Simulation summary

| compound | system | method | remark | d(Te–O) between the attacked and leaving atoms [Å] | distance between the attacked Te and the O of the molecule [Å] | distance d(O–H) between the molecule's O and the H being transferred [Å] | r(leaving O···transferred H) [Å] |
|---|---|---|---|---|---|---|---|
| amorphous TeO$_2$ network | reaction Te-O + H2O → Te-OH + H-O of one molecule with one Te-O bond, at one 2.11 Å bond picked for a low transition state, with the attacked Te bonded to 4 O, and the leaving O to 2 Te at an angle of 125° to the bond, with the molecule beside it, before it reacts | r²SCAN+rVV10 | a learned potential made the glass | 2.10 | 2.54 | 0.98 | 2.85 |